When trigonal Sn$_{3}$TiSSe$_{7}$ in P3m1 is calculated with PET-MAD-S 1.6+D3(BJ) (machine-learned potential), the formation energy is -0.65 eV/atom.